First-principles data

PBE predicts that an ultrathin sheet of ZrSe₃ (space group P2₁/m) (2 layers thick) has a workfunction of 5.1 eV. PBE predicts that As substituting for S (next to 1 Sn and 2 Ti) in a sheet of TiSnS4 (under -3% of biaxial strain in its plane, 1 in 24) (remark: doubtful) has a workfunction of 5.4 eV. PBEsol predicts that Pd₂Co₃(0 0 1) surface (space group C2/m) (t_film = 12.3 Å) has a workfunction of 4.6 eV. PBEsol gives CuAuSb(0 1 0) surface (space group Pmm2) (t_film = 14.7 Å) a workfunction of 4.7 eV. PBEsol predicts that Pd₂SrP₂(1 0 0) surface (space group I4/mmm) (t_film = 6.3 Å) has a workfunction of 3.8 eV. PBE predicts that Bi₃Sb(0 1 0) surface (space group Cm) (t_film = 4.5 Å) has a workfunction of 4.3 eV. PBE predicts that a slab cut parallel to the (110) plane of PbAg (ca. 13 Å thick) has a workfunction of 3.9 eV. LDA predicts that NiCoMn₂(1 1 0) surface (space group P4/mmm) (t_film = 8.1 Å) has a workfunction of 5.0 eV. PBEsol predicts that a slab cut parallel to the (10-10) plane of ZnO (roughly 8 Å in thickness, outermost O sites occupied by Se) has a workfunction of 4.1 eV. PBEsol predicts that trigonal Te(0001) surface (t_film = 4.0 Å) has a workfunction of 4.1 eV. Measurements on Te (P3121) find a work function of 4.7 eV (contact potential). LDA gives a slab cut parallel to the (100) plane of Fe₃Mn₂ (approximately 10 Å thick, {211} in cubic notation, with cobalt replacing the outermost manganese) (remark: doubtful: the cells may be in different spin or electronic states, so their differences needn't come from the stated change) a workfunction of 5.0 eV. PBE predicts that Sn₂Ni₃Sb₂(0 0 1) surface (space group C2/m) (t_film = 5.2 Å) has a workfunction of 4.2 eV.